formula & symmetry & functional & remark & average electron effective mass [mₑ] \\
\hline
Li2SiSe3 & Cc & r2SCAN+D3(BJ)-ATM & doubtful & 1.25 \\
Zn6HfO8 & Fm-3m & PBEsol & - & 0.21 \\
Na2Li2ZrO4 & C2/m & r2SCAN+D3(BJ)-ATM & - & 0.65 \\
Rb2PdH6 & Fm-3m & PBEsol & - & 0.71 \\
Cd2BN2Cl & C2/c & r2SCAN & - & 0.41 \\
Ba3Ti2O7 & I4/mmm & r2SCAN+D3(BJ)-ATM & - & 0.68 \\
Ba2Ca2IBr7 & Cm & rVV10 & - & 0.43 \\
CuCdAlS3 & Cm & WC & - & 0.15 \\